DFT results

We ran rev-vdW-DF2 on the band of the O-H stretch of OH bonded to Hf and Si (one mode per cell) at the reacting site after the step Hf-O-H* + ZnEt2 → Hf-O-ZnEt* + C2H6 (earlier: HfCl4 binds at O-H and loses Cl as HCl, then H2O replaces the grafted group's Cl with OH, releasing HCl (three times)) on (101)-oriented alpha-cristobalite SiO2 with 4.9 Q3 Si-OH surface sites per nm² (in-plane cell area of 1.6 nm²) (remark: the product may have lower forms) and found that its mean internuclear distance r of the bonds taking part in the stretch is 0.980 Å.
When Zr_Hf-Cu_i in monoclinic HfO2 (P2_1/c, no. 14) (defect charge 0, electron spin 1/2, point symmetry ~C1) is calculated with DD-PBE0 on HSE06 geometries (remark: this charge is never the stable one), the net unpaired spin on all copper atoms combined is 0.24 electrons, the net unpaired spin on all hafnium atoms combined is 0.17 electrons, the net unpaired spin on all oxygen atoms combined is 0.33 electrons and the net unpaired spin on all zirconium atoms combined is 0.25 electrons.